Calculated properties

crystal  space group  system  functional  result
Te2SO7  Pmn21, No. 31  (010) slab, O-terminated, with S (out of SO2), 2 O (out of SO2), O and 2 Te beneath  r2SCAN+rVV10  energy per unit area to cleave the crystal 62.1 meV/Å^2; unoccupied surface-state depth (E_c − E_ss) 0.15 eV; direction-averaged surface stress (tensile positive) 0.1 N/m
MgAl2S4  R-3m, No. 166  (0001) slab, S-terminated, with Al beneath  r2SCAN+rVV10  energy per unit area to cleave the crystal 15.3 meV/Å^2; direction-averaged surface stress (tensile positive) 0.1 N/m